Simulation summary

We ran HSE06 on r2SCAN geometries on an In atom (neighbours O at 2.05, 2.11, 2.12, 2.27 and 2.33 Å; nearest metal Zn at 3.10 Å; 2.47 Å from the defect) at interstitial H (charge 0; as H on metal; nearest metals Zn at 1.8 Å, Zn at 2.4 Å, Ga at 2.4 Å, In at 2.5 Å and In at 2.9 Å) in glassy InGaZnO4 (remark: a learned potential made the glass; this form is never the stable one in HSE06) and found that its s-channel spin population in the atom's projector augmented-wave sphere is -0.004 electrons, its on-site p spin magnetisation within the PAW radius is -0.001 electrons and its d spin density integrated over the atom's PAW sphere is 0.003 electrons.